Calculated properties

a free-standing (111) film of 5 cation layers cut from polar orthorhombic (Pca21) HfO2, polar axis c, at +1.5% biaxial strain, with 1 × (OH⁻ added on the positive face and H⁺ added on the negative face) per 46 Å² cell
functional: r²SCAN+rVV10
remark: not checked against measurements
in-plane stress along the 7.21 Å cell edge in the bulk crystal at the same strain (tensile positive): 5.54 GPa
σ$_{yy}$ of the identically strained bulk (in-plane y ⊥ 7.21 Å lattice vector, tensile > 0): 5.96 GPa
magnitude of σ$_{xy}$ in the identically strained bulk (x along the 7.21 Å cell edge, y in-plane): 0.56 GPa
diagonal component of the surface stress tensor along the 7.21 Å cell edge (tension positive): 3.48 N/m
diagonal component of the surface stress tensor perpendicular to the 7.21 Å lattice vector (tension taken as positive): 2.77 N/m
magnitude of the surface shear stress along the 7.21 Å cell edge: 0.66 N/m